DFT results

HSE06 gives the H interstitial near the interfaces of a HfO2/SiO2/Si(001) gate stack (a-SiO2, 0.5 Å from interface 4 (bottom Si(001) face against SiO2), 1 O neighbours for q = +1, 1 Si neighbours for q = -1) (remark: one site in one model; one charge is only metastable; its rebonding leaves an atom further out short of a bond; its depth differs with its charge; this method missed its lab check) a +1/0 CTL with respect to the VBM of Si of 1.22 eV, a trap depth below the Si conduction band, +1/0 transition of -0.09 eV, a +1/0 CTL referenced to the VBM of amorphous HfO2 of 4.43 eV, an E_C − E_t (+1/0, a-HfO2) of 1.12 eV, a +1/0 CTL referenced to the VBM of amorphous SiO2 of 5.00 eV and an E_C − E_t (+1/0, a-SiO2) of 2.47 eV. HSE06 predicts that a silicon vacancy close to the Si(111)/SiO2 interface (1.5 Å into the Si from interface 2, at a site bonded to 4 Si) (remark: one site in one model; one charge is only metastable; the defect moves or rebonds away from this site; this method missed its lab check) has a +2/+1 CTL with respect to the VBM of Si of -0.36 eV, a trap depth below the Si conduction band, +2/+1 transition of 1.49 eV, a +2/+1 CTL referenced to the VBM of amorphous SiO2 of 3.28 eV and an E_C − E_t (+2/+1, a-SiO2) of 4.19 eV.